Computed values

Within binary-encounter-Bethe (BEB) theory on G0W0 levels//ωB97X-D3(BJ), gaseous InH2Br (name: bromodihydridoindium) (remark: not checked against measurements) is found to have a total ionization cross section at an incident electron energy of 100 eV of 9.08 Å², a total ionization cross section at an incident electron energy of 200 eV of 7.11 Å², a total ionization cross section at an incident electron energy of 500 eV of 4.22 Å² and a total ionization cross section at an incident electron energy of 1000 eV of 2.58 Å².

Within HSE, a complex of interstitial Cu and Hf-site Mg (Cu(i)–Mg(Hf)) in monoclinic HfO2 (charge +2, spin 1/2, about C1 symmetry, nucleus: O with 1 Cu at 1.81 Å, 2 Hf at 2.17 to 2.27 Å and 1 Mg at 2.23 Å, 2.71 Å from the atom with the most spin) is found to have a smallest-magnitude principal value of the ¹⁷O hyperfine tensor of -6.46 MHz, an oxygen-17 hyperfine interaction tensor eigenvalue with the middle absolute value of -7.31 MHz, an oxygen-17 hyperfine interaction tensor eigenvalue farthest from zero of -31.5 MHz and a core-polarization contribution to the ¹⁷O isotropic hyperfine coupling constant of 6.97 MHz.

An O atom (in a molecule with no bond to the surface; bonded to B and C; accepting an H bond from O; one of 3 alike) of intact adsorbed B(OEt)3 on α-cristobalite SiO2(101) surface with 4.9 single silanol groups per nm² (adsorbed at an areal density of 0.61/nm²) was studied in r²SCAN ΔSCF on r²SCAN+rVV10 geometries (remark: its lab check passed, but had no case like this), where its O 1s binding energy (referenced to the vacuum level of the adsorbate-free surface, calibrated to one measured line) equals 538.80 eV, its binding energy offset of the oxygen 1s photoemission peak from the substrate's own peak equals 0.83 eV, its initial-state part of BE(O 1s) − BE(substrate O 1s) equals 0.78 eV and its final-state (screening) contribution to the O 1s binding energy shift from the substrate line equals 0.05 eV.

Within r²SCAN, the 24 In atoms in amorphous InGaZnO4 (cooled at 3 K/ps) (defect-free, quenched sample 6) (remark: not checked against measurements; a learned potential made the glass) is found to have an initial-state ΔBE(In 1s), avg. of the 13 atoms bonded to 5 O vs. avg. of all In of 0.09 eV and an initial-state ΔBE(In 1s), avg. of the 10 atoms bonded to 6 O vs. avg. of all In of -0.16 eV.

La on Zr's site next to Si on Hf's site in HfZrO4 (space group Pc) (polar orthorhombic phase, Hf and Zr in alternate (001) planes, charge -1, C1 symmetry) was studied in HSE06 at r²SCAN's lattice, where its interatomic distance d_Si–O from the defect Si, averaged over 4 adjacent O atoms equals 1.674 Å.

gaseous SiH3(StBu) (name: (tert-butanethiolato)silane) was studied in binary-encounter-Bethe (BEB) theory on G0W0 levels//ωB97X-D3(BJ) (remark: not checked against measurements), where its total ionization cross section at an incident electron energy of 70 eV equals 20.2 Å², its total ionization cross section at an incident electron energy of 100 eV equals 19.2 Å², its total ionization cross section at an incident electron energy of 200 eV equals 14.7 Å², its total ionization cross section at an incident electron energy of 500 eV equals 8.34 Å² and its total ionization cross section at an incident electron energy of 1000 eV equals 4.99 Å².

Mg diffusion along the Σ13 (320)[001] symmetric tilt grain boundary in fcc Cu was studied in RPBE (remark: the same calculation in r2SCAN missed its lab check), where its E_segr vs the solute in its ground-state site in bulk Cu (<0 = bound) equals -0.62 eV.

The band of the bend of OH bonded to three Y (the higher in wavenumber of 2 such; 2 modes per cell) at the reacting site before the step O-H* + MoO2Cl2 → O-MoO2Cl* + HCl on hydroxylated bixbyite Y2O3(111) slab carrying 3.1 bridge-bonded OH per nm² (in-plane cell area of 1.9 nm²) was studied in rev-vdW-DF2 (remark: not checked against measurements), where its out-of-plane IR intensity per cell equals 5.1 km/mol.

Within B2GP-PLYP-D3(BJ)//ωB97X-D3(BJ), the gas-phase ion-pair formation e⁻ + MnCp(CO)2(NH3) → MnCp(CO)2⁻ + NH3⁺ + e⁻ (remark: not checked against measurements; the double hybrid and the other functionals disagree; spin-contaminated) is found to have a 0 K thermochemical limit for the reaction of 10.88 eV.

Within r²SCAN+rVV10, the reaction Si-H* + Ti(NMe2)4 → Si-Ti(NMe2)3* + HNMe2 (ligand exchange on a hydrogen-ended surface) on H-passivated Si(111) with a single H on every outermost Si atom (in-plane supercell area of 1.15 nm²) (remark: its k-points omit Γ, so the gap may be too wide) is found to have an E_HOMO − E_vac of the slab before the reaction step of -5.05 eV, an E_LUMO − E_vac of the slab before reaction of -3.62 eV, a vacuum-aligned highest occupied eigenvalue of the slab in the final state without any gas-phase product of -3.93 eV and an E_LUMO of the reacted slab vs. vacuum (any gas-phase product removed) of -2.51 eV.

Within RPBE on PBEsol geometries, W-site Bi at an edge dislocation with b ∥ ⟨100⟩ in cubic W (space group Im-3m, cubic) (slip vector ⟨100⟩ on (011), line sense along ⟨011⟩, one defect per 8.9 Å of dislocation length) (remark: the same calculation in r2SCAN missed its lab check) is found to have a defect–dislocation interaction energy, with attraction counted as positive of 3.20 eV.

an intermediate in the insertion WF6(g) + SiHCl(g) → W(SiHClF)F5(g) (off-pathway species, S = 0, with both reactant-side and product-side bonds) was studied in ωB97M-V//ωB97X-D3(BJ) (remark: not checked against measurements), where its relative enthalpy at 298 K (vs. separated reactants) equals -42.9 kJ/mol.

Migration of the Ge interstitial in rhombohedral LaAlO3 (space group R-3c, rhombohedral) (path: the lowest for long-range travel along one line, charge +4) was studied in r²SCAN (remark: rough, as the host's stress is far from linear; a rival form or path lies close; not checked against measurements), where its volume of migration, defined as +∂E_m/∂p equals 5.2 Å³, its strain derivative of the migration barrier for biaxial strain in the (001) plane (tensile positive) equals -97 meV/%, its smallest signed change in migration barrier per unit tensile strain over all orientations, uniaxial stress along [100] equals -157 meV/% and its max. dE_m/dε over orientations (uniaxial stress ∥ [100], tensile ε > 0) equals 154 meV/%.

The reaction Si-O + HCl → Si-Cl + H-O of one molecule with one Si-O bond in HfSiO4 with an amorphous structure (one typical bond, r = 1.62 Å, θ(Si–O–Si) = 138°, nearest neighbors of attacked Si: 4 O, of leaving O: 2 Si) was studied in transition-state theory on r²SCAN+rVV10 (remark: not checked against measurements; a learned potential made the glass; other bonds change too; may be several orders of magnitude too high; the search is unsure in glasses with a metal; includes the molecule's move from another atom, where it may react more easily; rough, as the saddle's unstable mode wasn't resolved; the attacked bond doesn't fully break; no tunnelling or back reaction), where its log10 rate coefficient (s⁻¹, molecule already at the bond, 25 °C) equals -3.0.

An O atom (bonded to 3 Ga at 1.85 to 2.09 Å) (the lower in coupling of 2 such) in amorphous phase of In-Ga-Zn-O with 1:4:1 cation stoichiometry (pristine, quenched model 8) was studied in LAK on r²SCAN geometries (remark: such values missed their lab check; a learned potential made the glass), where its oxygen-17 quadrupolar coupling C_Q equals 3.71 MHz.

O on N's site next to interstitial H in beta-Si3N4 (space group P63/m) (on the N site with 3 Si neighbours at a mean 1.73 Å, net spin 1 μB at charge -1 and 0 μB at charge -2, in a metastable form at charge -2) was studied in HISS (remark: one charge is never the lowest (negative U); a lower electronic state was found; the pair isn't bound at some charges; such barriers missed their lab check, and real ones can be far lower), where its classical electron capture barrier at charge -1 from the configuration coordinate diagram equals 0.28 eV, its Marcus activation energy for electron capture by the defect in charge state -1 equals 0.25 eV and its Marcus hole-capture barrier, q = -2 equals 2.17 eV.

A surface Ir atom (bonded to O and 9 Ir, and to C of the adsorbate; 1.0 Å below the adsorbate-free surface's top heavy atom) beside intact adsorbed CoCp(CO)2 on (2×2) phase of fcc-site O on Ir(111) at 1/4 ML coverage (adsorbed at an areal density of 0.98/nm²) was studied in r²SCAN on r²SCAN+rVV10 geometries (remark: at best metastable, as a reacted form is lower; a bond of the surface opens), where its net Bader charge of the iridium atom in the ground state equals 0.28 e and its QTAIM charge of Ir in the presence of the core hole, including the hole's charge equals 0.11 e.

Within r²SCAN-D4/SMD//B3LYP-D4 with no outer waters, the aqueous conversion of [Ga(C2H3N3)2(OH)(H2O)3]²⁺ (octahedral, singlet, ligand bound by 2 ring N, protonated at ring N ×2) to [Ga(C2H3N3)2(OH)(H2O)2]²⁺ (trigonal bipyramidal, singlet, ligand bound by 2 ring N, protonated at ring N ×2) (balanced by liquid water; ligand, in any protonation state: 1,2,4-triazole) (remark: not checked against measurements) is found to have a standard ΔG at 25 °C of 13.9 kJ/mol.

An O atom (bonded to 2 Ga and 1 Zn; 2.95 Å from the defect) at an O vacancy (charge 0; the missing O was bonded to 3 Ga; nearest metals Ga at 1.6 Å, Ga at 1.7 Å, Zn at 3.4 Å, Zn at 3.4 Å and Ga at 3.5 Å) in amorphous oxide of Ga and Zn in the atomic ratio 2:1 was studied in LAK on r²SCAN geometries (remark: such values missed their lab check; a learned potential made the glass; includes a lasting rearrangement of the glass), where its oxygen-17 quadrupolar coupling C_Q equals 5.13 MHz.

Interstitial Ru (Ru(i)) in GaAs (spin-polarized, total moment 1 μB at charge state +1 and 2 μB at charge state 0) was studied in HISS (remark: such barriers missed their lab check, and real ones can be far lower), where its classical electron capture barrier at charge +1 from the configuration coordinate diagram equals 1.35 eV, its Marcus activation energy for electron capture by the defect in charge state +1 equals 0.90 eV and its Marcus hole-capture barrier, q = 0 equals 0.31 eV.

A native W interstitial (W(i)) in tetragonal WSi2 (space group I4/mmm, tetragonal) was studied in r²SCAN (remark: this method missed its lab check on diffusion in compounds; its lowest form is W on Si's site plus Si interstitial; a lower path may exist), where its migration barrier in the basal plane equals 1.62 eV, its E_TS for migration within the ab plane, with the unreconstructed defect as the energy zero equals 0.02 eV, its c-axis migration barrier equals 3.04 eV and its E_sp − E_unrec (∥ c), saddle point minus unreconstructed defect equals 1.44 eV.

Within HISS, a single O vacancy near where noncrystalline Al2O3 meets the (11-20) face of ZnO (2.1 Å into the amorphous Al2O3 from interface 1, total charge +2, reaction: H in the O vacancy + H on a nearby anion → the vacancy + H2) (remark: one path at one site in one model; only one step of a longer route, starting from an intermediate; the reactants have a lower arrangement; not checked against measurements) is found to have a forward activation energy of 0.23 eV and an E_FS − E_IS of -0.27 eV.

C2H2 on δ-Ni2Si(100) in the b < a < c setting, Ni-terminated, precovered with Si (19.1 nm⁻²) (in-plane cell area 1.05 nm²) was studied in rev-vdW-DF2 (remark: the surface itself rearranges; the layer rearranges into a lower form than its reference; an adsorbed state may be short-lived), where its net Bader charge of the adsorbate equals -1.36 e, its work function change upon adsorption, ΔΦ equals -0.19 eV and its highest harmonic wavenumber of the adsorbate equals 3023 1/cm.

Within HISS + transition-state theory with r²SCAN prefactors, an O vacancy in amorphous In-Sn oxide (In:Sn = 5:1) (mean over sites) (remark: a learned potential made the glass; not checked against measurements) is found to have a log10(k/s⁻¹) for the lowest-barrier vacancy jump at 100 °C, q = +2 of 2.4, a log10(k/s⁻¹) for the lowest-barrier vacancy jump at 250 °C, q = +2 of 5.3 and a log10(k/s⁻¹) for the lowest-barrier vacancy jump at 400 °C, q = +2 of 7.0.

Ga-site Mn (Mn(Ga)) in alpha-Ga2O3 (charge state +1, 3 unpaired electrons, free-carrier scattering neglected, directionally averaged) was studied in PBEsol (partly with r²SCAN force constants) + T-matrix and Boltzmann transport (remark: the same calculation in r2SCAN missed its lab check on dopants that give free carriers; the defect's scattering is probably a little low; leaves out scattering by the defect's spin or reorientation), where its critical defect density n_c for a 10% loss of lattice thermal conductivity (LTC) at 300 K equals 3.1e+20 per cm³.

adsorbed CCCC(C)O → adsorbed CCCCC + adsorbed O on θ-CuAl2(101) with Al/Cu termination was studied in harmonic transition-state theory on optB88-vdW//rev-vdW-DF2 (remark: the same calculation in rev-vdW-DF2 missed its lab check on barriers; the surface itself rearranges), where its log₁₀ of the forward rate constant k_f (s⁻¹) at 200 °C equals 5.5, its log₁₀ of the forward rate constant k_f (s⁻¹) at 300 °C equals 6.9, its log₁₀ of the forward rate constant k_f (s⁻¹) at 400 °C equals 7.9 and its base-10 logarithm of the per-site reverse rate constant in s⁻¹ at 300 °C and unit coverages equals -3.9.

Within HSE06 on r²SCAN geometries, a Zn atom (bonded to 4 O; 2.37 Å from the defect) at interstitial H (charge +1; as a hydroxyl; nearest metals Zn at 2.4 Å, Zn at 2.4 Å, Zn at 2.5 Å, Zn at 2.6 Å and Zn at 2.7 Å) in amorphous oxide of In and Zn in the atomic ratio 1:5 (remark: such values missed their lab check; a learned potential made the glass; includes a lasting rearrangement of the glass) is found to have a C_Q (e²qQ/h) of ⁶⁷Zn of -15.1 MHz.

the gas-phase proton-transfer reaction Ga(C2H5)(CH3O)2 + CH3OH → Ga(CH3O)3 + C2H6 was studied in PBE0-D3(BJ)//ωB97X-D3(BJ) (remark: the same calculation in ωB97M-V missed its lab check on activation energies), where its H(TS) − H(separated reactants) at 298 K on the singlet (S = 0) surface equals 55.5 kJ/mol.

Within r²SCAN+rVV10, a charge-neutral 180° DW in monolayer SnS-type GeTe (inter-row starting position, two domain walls per 10 cells) (remark: not checked against measurements; the wall may be at a saddle, and functionals differ widely) is found to have a domain wall energy (negative if stripe domains are favored) of 84.59 meV/Å, a domain-wall width from the steepest row-to-row gradient of 7.4 Å and a ratio of the peak polar displacement between domain walls to that of the monodomain layer of 0.96.

Within r²SCAN, vacancy-assisted Zr migration in cubic PtAl2 (space group Fm-3m, cubic) (substitutional on the Al site, paired with V_Al) is found to have a Bader atomic charge of zirconium in the transition-state configuration of 1.74 e, a Zr magnetic moment at the saddle point of 0 μB, a transition-state relaxation volume of 4.7 Å³, a minimum Zr-Pt distance at the transition state of 2.61 Å and a minimum Zr-Al distance at the transition state of 3.04 Å.

O_i near the interfaces of the ZrO2/SiO2/Si(001) stack (0.6 Å into the Si from interface 1, the upper (001) face of Si against SiO2, bonded to 2 Si at charge 0) was studied in TASK (remark: one site in one model; shallow levels aren't counted; the defect moves or rebonds away from this site), where its thermodynamically stable charge state across the entire band gap of Si equals 0.00 e.

Within r²SCAN, an In atom (bonded to 6 O; 3.70 Å from the defect) at an O vacancy (charge 0; the missing O was bonded to 1 In, 1 Ga and 2 Zn; nearest metals Ga at 1.4 Å, Zn at 1.6 Å, Zn at 1.7 Å, In at 2.7 Å and Zn at 3.3 Å) in amorphous phase of In-Ga-Zn-O with 5:1:6 cation stoichiometry (remark: such values missed their lab check, which had only other elements; a learned potential made the glass) is found to have a C_Q(¹¹⁵In) of 250 MHz and an asymmetry parameter η of the electric field gradient tensor of 0.49.